Simulation summary

Q: What does r²SCAN+rVV10 give for the reaction H(g) → H(surface) on initially bare 4H-SiC(11-20), after adsorbing 1.9 H per nm² (1.07 nm² cell) (remark: this method missed its lab check on metals)?
A: The coverage-averaged reaction energy, 0 → this coverage is -3.60 eV.

Q: What does RPBE//r²SCAN+rVV10 give for the reaction 1/2 O2(g) → O(surface) on Ag(100) slab, initially bare, with O surface coverage of 24.1 atoms per square nanometre (cell area 1.33 nm²) (remark: r2SCAN+rVV10 missed its lab check; a rebuilt layer, which a real surface needn't reach; the slab may be too thin)?
A: The coverage-averaged reaction energy, 0 → this coverage is -0.03 eV and the average reaction energy from 18.1 per nm² to this coverage is -0.06 eV.

Task: estimate the rev-vdW-DF2//r²SCAN+rVV10 result for the reaction HCl(g) → Cl(surface) + 1/2 H2(g) on initially bare Si0.5Ge0.5(100), with buckled dimers (p(2×2)), after adsorbing 1.6 Cl per nm² (1.23 nm² cell) (remark: r2SCAN+rVV10 missed its lab check on metals; one random arrangement of the alloy).
Answer: coverage-averaged reaction energy, 0 → this coverage -1.47 eV

Q: What does rev-vdW-DF2//r²SCAN+rVV10 give for the reaction H(g) → H(surface) on Au(100) slab, initially bare, with H surface coverage of 0.7 atoms per square nanometre (cell area 1.34 nm²) (remark: r2SCAN+rVV10 missed its lab check)?
A: The coverage-averaged reaction energy, 0 → this coverage is -2.32 eV.

Task: estimate the r²SCAN+rVV10 result for the reaction HF(g) → HF(surface, split or whole) on rearranged fluorinated (0001) surface of hexagonal La2O3, with F, after uptake of 3.3 HF per nm² (cell area 1.20 nm²) (remark: not checked against measurements; a rebuilt layer, which a real surface needn't reach).
Answer: coverage-averaged reaction energy, 0 → this coverage -1.63 eV and average reaction energy from 1.7 per nm² to this coverage -1.87 eV

Task: estimate the r²SCAN+rVV10 result for the reaction OH(surface) + HBr(g) → Br(surface) + H2O(g) on hydroxylated bixbyite Y2O3(111), with 3.1 bridging OH per nm², after replacing 0.5 OH per nm² by Br (cell area 1.94 nm²) (remark: not checked against measurements).
Answer: coverage-averaged reaction energy, 0 → this coverage -1.25 eV

Task: estimate the rev-vdW-DF2//r²SCAN+rVV10 result for the reaction Br(g) → Br(surface) on Pd(111) slab, initially bare, with Br surface coverage of 1.3 atoms per square nanometre (cell area 0.79 nm²) (remark: r2SCAN+rVV10 missed its lab check; its electronic state is in doubt; r2SCAN+rVV10's magnetism here may be an artefact).
Answer: coverage-averaged reaction energy, 0 → this coverage -3.12 eV

Task: estimate the RPBE//r²SCAN+rVV10 result for the reaction HF(g) → HF(surface, split or whole) on fluorinated wurtzite-type ZnO(10-10) (restructured, F-bearing) after a surface HF uptake of 0.7 molecules/nm² (cell area 1.34 nm²) (remark: not checked against measurements; a rebuilt layer, which a real surface needn't reach).
Answer: coverage-averaged reaction energy, 0 → this coverage -0.26 eV